1. HfO<sub>2</sub> (Pca2<sub>1</sub>, No. 29), titanium substitutional on hafnium (TiHf), charge +1, spin 1/2, about C1 symmetry, nucleus: Hf with 7 O at 2.02 to 2.22 Å, 3.16 Å from the atom with the most spin: PBEsol on HSE06 geometries (remark: hardly checked against measurements for such a metal; a lower, rearranged state exists; the electron may be partly the host's own; the isotropic part lacks core polarization) Hf-177 isotropic HFCC -4.51 MHz, ¹⁷⁷Hf dipolar HFC A<sub>dip</sub> (A∥ = A<sub>iso</sub> + 2A_dip) 0.27 MHz
2. HfZrO4 (Pc), Si on Hf's site next to interstitial O, polar orthorhombic phase, Hf and Zr in alternate (001) planes, charge +1, spin 1/2, about C1 symmetry, nucleus: Hf with 7 O at 2.02 to 2.28 Å, 3.1 Å from the atom with the most spin: DD-PBE0 on HSE06 geometries (remark: this charge is never the stable one; the isotropic part lacks core polarization) Hf-177 isotropic HFCC 13.0 MHz, ¹⁷⁷Hf dipolar HFC A<sub>dip</sub> (A∥ = A<sub>iso</sub> + 2A_dip) 4.64 MHz